Within DFT-HSE06, F on O's site next to Li on Ga's site in β-Ga2O3 (C2/m) (charge 0, spin 1/2, on the Ga site with 4 O at a mean 1.84 Å and the O site with 3 Ga at a mean 1.91 Å, about C1 symmetry, nucleus: Li with 3 O at 1.82 to 1.95 Å and 1 F at 1.93 Å, part of the defect, 1.95 Å from the atom with the most spin) is found to have an A(⁷Li) principal value (smallest in magnitude) of 2.84 MHz, an intermediate-magnitude principal component of the ⁷Li HFC tensor of -5.41 MHz and a largest-magnitude principal value of the ⁷Li hyperfine tensor of -6.18 MHz.